Q: What does r2SCAN+rVV10 give for bare Rh(100) following chlorine adsorption, 20.9 × 10¹⁴ cm⁻² Cl added (1.15 nm² surface cell) (remark: a rebuilt layer, which a real surface needn't reach; its electronic state is in doubt; r2SCAN+rVV10's magnetism here may be an artefact)?
A: The mean QTAIM charge of added chlorine bonded to 3 neighbouring Rh, with at least one such neighbour more than 0.6 Å above it is -0.39 e and the average bond distance r(Cl–Rh) for added Cl located more than 0.6 Å below the topmost of its 3 bonded Rh is 2.440 angstrom.

Q: What does DD-PBE0 on HSE06 geometries give for Ge on Ga's site next to Mg on Ga's site in β-Ga2O3 in C2/m (charge +1, spin 1/2, on the Ga site with 4 O at a mean 1.84 Å and the Ga site with 6 O at a mean 2.00 Å, about C1 symmetry, nucleus: Mg with 6 O at 1.99 to 2.11 Å, part of the defect, 2.1 Å from the atom with the most spin) (remark: the isotropic part lacks core polarization)?
A: The ²⁵Mg isotropic hyperfine coupling constant is 1.46 MHz and the ²⁵Mg axial hyperfine parameter b (A∥ = a + 2b) is -0.21 MHz.

Task: estimate the ωB97M-V/SMD//B3LYP-D4 result for the second intermediate in the aqueous cleavage of the Si-Si bond of SiH(SiH3)F-SiH3 (a cluster model of silicon) by water (helped by H3PO4) (3 further explicit waters, etchant at 1 mol/L, associative path; at this point: with the bond broken and a new group on the center).
Answer: net atomic charge of the silicon centre from intrinsic atomic orbitals 1.26 e, IAO charge on the leaving Si -0.16 e and WBI(Si–O, new bond) 0.78

Q: What does RPBE give for BN in P63mc, hexagonal (wurtzite-type, stretched along [0001] with transverse and shear stresses relaxed to zero) (remark: the same calculation in r2SCAN missed its lab check)?
A: The ideal strength in tension (first peak of the true stress vs. strain curve) is 50.8 GPa.

Q: What does r2SCAN+rVV10 give for a shorted capacitor of tetragonal (P4mm) PbZr0.5Ti0.5O3 (001) between Ir(001) electrodes (16 cation planes thick, ending in (Zr,Ti)O2 below and PbO above, ordered alloy, fcc Ir strained to fit the film, abrupt single-domain model, polarized away from the top interface) (remark: the same calculation in HSE06 missed its lab check; a band edge is near the Fermi level in r2SCAN+rVV10, so carriers may spill into the film)?
A: The electron Schottky barrier height with polarization pointing away from the interface is 1.48 eV, the electron Schottky barrier height with polarization pointing toward the interface is 0.25 eV, the EF − EV at the interface that the polarisation points away from is 1.33 eV and the hole barrier height for polarization directed toward the interface is 2.57 eV.

Task: estimate the harmonic transition-state theory on rev-vdW-DF2 result for the reaction MoN(PF3)3* → Mo(PF3)3* + N* on Mo/N-terminated β-Mo2N(001) (remark: this method missed its lab check on barriers).
Answer: log₁₀(k_−1/s⁻¹), reverse step, per site with θ = 1 for each reacting adsorbate, T = 300 °C 8.1

Q: What does r2SCAN+rVV10 give for one HCl molecule in non-crystalline GeS2 (transition-state structure in one cell's limiting constriction, whose centre lies 2.37 Å from the nearest atom of the undistorted network, shortest contact 2.01 Å from guest H to host S) (remark: a learned potential made the glass; for the intact gas, which may also react with the glass)?
A: The net Bader charge on the molecule is -0.09 e, the intramolecular bond length is 1.328 angstrom, the maximum displacement magnitude among the glass matrix atoms is 0.91 angstrom and the distortion energy of the glass matrix is 0.48 eV.

Q: What does rev-vdW-DF2 give for the band of the O-H stretch of OH bonded to two La (one mode per cell) at the reacting site after the step O-H* + MoO2Cl2 → O-MoO2Cl* + HCl on hexagonal La2O3(0001) hydroxylated to 10.0 OH groups per nm² (cell area 1.2 nm²) (remark: one of several forms of this termination; the product may have lower forms)?
A: The ⟨d⟩ of the stretching bonds is 0.972 angstrom.

Task: estimate the PBE0-D3(BJ)/SMD//B3LYP-D4 result for NH4⁺-assisted cleavage by F⁻ of the Si–Ge bond in a SiH(OH)2-GeH3 cluster representing SiGe in water (1 M pre-complexed etchant, +3 explicit H2O, associative route) (remark: this method missed its lab check; ωB97M-V's barriers for Ge and SiGe are far above those from measured etch rates).
Answer: effective activation Gibbs energy at 25 °C (maximum rise above the lowest preceding minimum, reactants included) 35.1 kJ/mol and log10 of the pseudo-first-order Eyring rate constant per bond in s⁻¹ at 25 °C and 1 mol/L preassociated etchant 6.6

Task: estimate the r2SCAN result for Ge3N4 in P63/m, hexagonal (β-Si3N4-type phase, (0001)[-12-10] slip system, shear with all other strains free to relax).
Answer: small-strain shear modulus 72 GPa

Task: estimate the result of a mean-field microkinetic model on r2SCAN+rVV10//rev-vdW-DF2 (worse than guessing on published processes) for thermal ALD of CoSi2 on Si-terminated CoSi2(111) from Co(EtCp)2, then SiH2I2 (doses: 10 Pa for 2 s then 100 Pa for 10 s, with 5 s purges) (remark: this model missed its lab check; growth from the precursor alone may be false; the model has no sink for the precursor's carbon, so any that stays limits growth; no growth of CoSi2, with solid C favoured; that may be false, as this functional puts deposition too far uphill; not yet steady).
Answer: net growth per cycle (GPC) of Si at 300 °C 0.0076 atoms/nm²

Q: What does r2SCAN give for a (111) slab of ZrN in Fm-3m, cubic (step-cut slab, t = 15.9 Å, 2D cell parameters 6.49 Å, 6.49 Å and 60°, Zr atom nearest the vacuum on one side) (remark: r2SCAN probably overstates the clean faces' magnetism)?
A: The q_Bader is 1.75 e, the d_min(Zr-N) is 2.03 angstrom and the local magnetic moment is 0.13 μB.

Task: estimate the r2SCAN+rVV10 result for the reaction H2 → H* + H* (dissociative adsorption) on bare GaAs(110) facet (1.35 nm² surface cell) (remark: not checked against measurements).
Answer: adsorption energy of the reactant before it reacts (negative values mean binding) -0.08 eV, reaction energy relative to the separated reactants 0.38 eV and reaction energy at the most stable site found, from separated reactants to product -0.17 eV

Q: What does optB88-vdW//rev-vdW-DF2 give for CH3OH* → CH2OH* + H* on Mo(110) precovered with 8.9 Cl/nm² (surface cell area 1.12 nm²) (remark: not checked against measurements; the layer rearranges into a higher form than its reference, and a lower one may exist)?
A: The reaction energy for separately adsorbed reactants and products is 1.13 eV.

Task: estimate the rev-vdW-DF2 on r2SCAN+rVV10 geometries result for the reaction Al-O + H2 → Al-H + H-O of one molecule with one Al-O bond in non-crystalline Al3O3N (at one 1.78 Å bond picked for a low product, with the attacked Al bonded to 4 O and 1 N, and the leaving O to 3 Al at angles of 131° and 134° to the bond) (remark: the same calculation in r2SCAN+rVV10 missed its lab check on reaction energies; a learned potential made the glass; other bonds change too; the search is unsure in glasses with a metal; the attacked bond doesn't fully break).
Answer: reaction energy relative to the gas-phase molecule and the pristine glass (negative = exothermic) 0.43 eV

Task: estimate the PBEsol on r2SCAN geometries result for yttrium diffusion by exchange with a vacancy in RhSi in Pnma, orthorhombic (Rh sublattice, paired with V_Rh, lattice parameters b < a < c) (remark: not checked against measurements; may not be converged with the cell's size; the host rearranges differently round the pair and the lone vacancy).
Answer: solute–vacancy binding energy (positive = attractive) 1.51 eV